## zeta-Fe2N-type V$_2$C, dilute Al impurity
r2SCAN meta-GGA results
ΔH$_{sol}$(Al): 1.01 eV
Al dissolution enthalpy under solute-saturated conditions: 1.75 eV
ΔV per Al atom: 1.0 Å3

## MnP-type PdGe (Pnma), dilute Al impurity
r2SCAN meta-GGA results
ΔH$_{sol}$(Al): -0.94 eV
Al dissolution enthalpy under solute-saturated conditions: 0.18 eV
ΔV per Al atom: -1.9 Å3

## CoNi$_3$Si$_4$ (Pm), dilute Al impurity
r2SCAN meta-GGA results
ΔH$_{sol}$(Al): -0.24 eV
Al dissolution enthalpy under solute-saturated conditions: 0.51 eV
ΔV per Al atom: 1.8 Å3

## FeB-type HfSi, dilute Al impurity
r2SCAN meta-GGA results
ΔH$_{sol}$(Al): -0.27 eV
Al dissolution enthalpy under solute-saturated conditions: 0.11 eV
ΔV per Al atom: 3.9 Å3

## Ti$_2$TaC$_2$ (C2/c), dilute Al impurity
r2SCAN meta-GGA results
ΔH$_{sol}$(Al): 1.39 eV
Al dissolution enthalpy under solute-saturated conditions: 2.17 eV
ΔV per Al atom: -2.6 Å3

## HfVB$_4$ (P6/mmm), dilute Al impurity
r2SCAN meta-GGA results
ΔH$_{sol}$(Al): -0.08 eV
Al dissolution enthalpy under solute-saturated conditions: 0.11 eV
ΔV per Al atom: 1.1 Å3

## Fe2Co5 (C2/m), dilute Al solute
r2SCAN meta-GGA results
ΔH$_{sol}$(Al): -0.92 eV
Al dissolution enthalpy under solute-saturated conditions: 0.24 eV
ΔV per Al atom: 1.0 Å3

## Co4Ir3 (Immm), dilute Al solute
r2SCAN meta-GGA results
ΔH$_{sol}$(Al): -1.62 eV
Al dissolution enthalpy under solute-saturated conditions: 0.45 eV
ΔV per Al atom: 3.5 Å3